Calculated properties

Pb2OClF [Cmme]; r2SCAN; lead electric field gradient (V_zz): -38.7 ×10²¹ V/m²; electric field gradient asymmetry η at the lead nucleus: 0.78; oxygen electric field gradient (V_zz): 0.72 ×10²¹ V/m²; electric field gradient asymmetry η at the oxygen nucleus: 0.47; magnitude of e²qQ/h at the O site: 0.444 MHz; highest O NQR frequency: 0.128 MHz
Ni6SiTe2 [I4mm]; r2SCAN; silicon electric field gradient (V_zz): -1.01 ×10²¹ V/m²; electric field gradient asymmetry η at the silicon nucleus: 0.00
Ti2ScP [Cmcm]; r2SCAN; scandium electric field gradient (V_zz): -1.66 ×10²¹ V/m²; electric field gradient asymmetry η at the scandium nucleus: 0.68; magnitude of e²qQ/h at the Sc site: 8.83 MHz; highest Sc NQR frequency: 1.80 MHz; titanium electric field gradient (V_zz): -1.71 ×10²¹ V/m²; electric field gradient asymmetry η at the titanium nucleus: 0.68
MoTaFeO6 [P42nm]; r2SCAN+U; iron electric field gradient (V_zz): 14.8 ×10²¹ V/m²; electric field gradient asymmetry η at the iron nucleus: 0.19; tantalum electric field gradient (V_zz): -23.9 ×10²¹ V/m²; electric field gradient asymmetry η at the tantalum nucleus: 0.77; magnitude of e²qQ/h at the Ta site: 1830 MHz; highest Ta NQR frequency: 368 MHz